Simulation summary

Q: What does DFT-r2SCAN give for Ti15ZnN16 (No. 229)?
A: The G is 190 GPa and the Young's modulus is 468 GPa.

Task: estimate the DFT-r2SCAN result for Ni2TbGeP (103) (No. 107) (slab: large).
Answer: r²SCAN ΔE_ads(H) -0.04 eV, r2SCAN Ead(CH3) 0.66 eV and r2SCAN adsorption energy of H relative to that of CH3 -0.70 eV